DFT results

## hexagonal Ti4ZnC3 (P63/mmc)
r2SCAN results
modulus of rigidity: 117 GPa
Young's modulus: 286 GPa

## OsAs4 (P21/c), carriers: electrons
HSE06 with spin-orbit coupling where it matters, over all directions results
CBM effective mass: 0.34 m_0